Computed values

Crystal & Space group & Method & Result \\
\hline
FeRu7 & Fm-3m & BEEF-vdW & DOS within ~0.2 eV of EF 1.068 states/eV per atom; near-EF spin polarization -17.33 %; highest spin magnetic moment among all atomic sites 1.830 Bohr magnetons \\
Hf2Pt3Ni3 & Pmmm & DFT (PBEsol) & DOS within ~0.2 eV of EF 0.216 states/eV per atom \\